At the r2SCAN+rVV10 level, ZrSe<sub>2</sub>IBr [P-1, #2] shows a main component V<sub>zz</sub> of the EFG tensor at Zr of 1.79 ×10²¹ V/m², a η<sub>Q</sub>(Zr) of 0.89, a magnitude of the Zr quadrupole coupling constant of 7.63 MHz, a highest pure quadrupole resonance frequency of zirconium of 2.05 MHz, a main component V<sub>zz</sub> of the EFG tensor at I of -28.4 ×10²¹ V/m² and a η<sub>Q</sub>(I) of 0.63.

According to DFT (r2SCAN), L21 ScPd<sub>2</sub>Ga has a CIE 1976 lightness of 68, a redness (a*) of 21, a b* of 7 and a chroma (C*<sub>ab</sub>) of 22.

According to DFT (r2SCAN), WNi4Pd [F-43m] has an on-site magnetic moment m_Ni of 0.24 Bohr magnetons.

At the DFT (r2SCAN) level, MgZr<sub>5</sub>Co<sub>6</sub> [Immm, #71] shows a formation enthalpy of -0.27 eV/atom.